Computed values

Co4Pt (Immm), on the lattice of Co4Ni | DFT-PBEsol | DOS near EF (about ±0.2 eV) 1.021 states/eV per atom | spin polarization P close to the Fermi level -51.75 % | maximum atom-resolved spin moment 1.641 μ_B
Ti4TaRh3 (P4/mmm) | DFT-PBEsol | DOS near EF (about ±0.2 eV) 1.023 states/eV per atom
MgTi2Cr (P4/mmm, No. 123) | DFT-PBEsol | DOS near EF (about ±0.2 eV) 1.042 states/eV per atom | average vF 2.026 10⁵ m/s | shear modulus (VRH average) 26.66 GPa | modulus of elasticity (Hill average) 72.78 GPa | elastic stiffness constant C11 201.4 GPa | elastic stiffness constant C12 57.25 GPa
Mo2BP (P63/mmc, No. 194) | AM05 | DOS near EF (about ±0.2 eV) 0.590 states/eV per atom
Be5Ti (P6/mmm) | rSCAN | DOS near EF (about ±0.2 eV) 0.300 states/eV per atom
SrCo2Ga2 (I4/mmm, No. 139) | r2SCAN-L | DOS near EF (about ±0.2 eV) 0.378 states/eV per atom
Ru2CuAl (Pmmm, No. 47), cell parameters taken from Pt2CuAl | WC | DOS near EF (about ±0.2 eV) 1.441 states/eV per atom | average vF 2.926 10⁵ m/s
Sc3SnO (Pm-3m, No. 221) | HLE17 | DOS near EF (about ±0.2 eV) 1.104 states/eV per atom
Ga2Al3N3P2 (R3m, No. 160), at 2.5 GPa | r2SCAN+SOC | DOS near EF (about ±0.2 eV) 0.056 states/eV per atom
Ti2SnN (R-3m), on the lattice of Ti2GeN | DFT (LDA) | DOS near EF (about ±0.2 eV) 0.728 states/eV per atom | average vF 3.711 10⁵ m/s
SnPbGe3Si3 (Pm, No. 6), biaxially strained by +2% in the (001) plane | PBEsol+SOC | DOS near EF (about ±0.2 eV) 0.076 states/eV per atom
AuAgIn2O4 (P-6m2), at 4 GPa | DFT (LDA) | DOS near EF (about ±0.2 eV) 0.119 states/eV per atom
BAs (Fm-3m, No. 225) | DFT (LDA) | DOS near EF (about ±0.2 eV) 0.384 states/eV per atom | average vF 12.14 10⁵ m/s | total energy per atom referenced to the zinc-blende (B3) structure 864.4 meV/atom
Sc2InS (R-3m, No. 166) | optB88-vdW | DOS near EF (about ±0.2 eV) 0.529 states/eV per atom | average vF 3.994 10⁵ m/s
MnFeCoSn (Pmmm, No. 47) | DFT (r2SCAN) | DOS near EF (about ±0.2 eV) 0.505 states/eV per atom | average vF 4.694 10⁵ m/s | spin polarization P close to the Fermi level -15.75 % | maximum atom-resolved spin moment 3.557 μ_B
CaLaZn4 (F-43m, No. 216) | DFT (LDA) | DOS near EF (about ±0.2 eV) 0.505 states/eV per atom
Lu2RuP (Amm2) | LDA (VWN) | DOS near EF (about ±0.2 eV) 0.497 states/eV per atom | average vF 3.590 10⁵ m/s
Zr2TaSn (Cmcm, No. 63) | DFT (r2SCAN) | DOS near EF (about ±0.2 eV) 0.765 states/eV per atom
NbMoN (P4/nmm), +1% biaxial strain in the (001) plane | vdW-DF3-opt2 | DOS near EF (about ±0.2 eV) 0.326 states/eV per atom | energy difference ΔE with respect to the unstrained lattice 4.869 meV/atom | avg. in-plane stress (+ = tension) 6.287 GPa
MoP (P-6m2) | MS1 | DOS near EF (about ±0.2 eV) 0.370 states/eV per atom | average vF 6.461 10⁵ m/s
Ir5Au (P4/mmm) | SG4 | DOS near EF (about ±0.2 eV) 0.916 states/eV per atom | shear modulus (VRH average) 162.8 GPa | modulus of elasticity (Hill average) 420.4 GPa | elastic stiffness constant C11 623.2 GPa | elastic stiffness constant C12 180.7 GPa | elastic stiffness constant C13 239.2 GPa
SrAuSn (P63/mmc, No. 194), cell parameters taken from BaAuSn | WC (remark: doubtful: it relaxed to a cell whose proportions differ from the given one's by over 8%) | DOS near EF (about ±0.2 eV) 0.894 states/eV per atom
Tl3H2F (Immm, No. 71), at 1.5 GPa | TASK | DOS near EF (about ±0.2 eV) 0.041 states/eV per atom
beta-Sn (I41/amd, No. 141), biaxially strained by +2% in the (110) plane | PBEsol+D3(BJ) | DOS near EF (about ±0.2 eV) 0.460 states/eV per atom | average vF 12.82 10⁵ m/s | free-carrier plasma energy averaged over all directions 9.131 eV | ⟨ρλ⟩ (orientational average) 8.374 10⁻¹⁶ Ω m² | energy difference ΔE with respect to the unstrained lattice 7.049 meV/atom | avg. in-plane stress (+ = tension) 2.186 GPa